Calculated properties

1. Ba3Mn2WO9 in P-3m1, Pt substituting for Mn, 1 in 4: HSE06 (remark: doubtful: it includes the strain energy of another functional's geometry) substitution energy 3.56 eV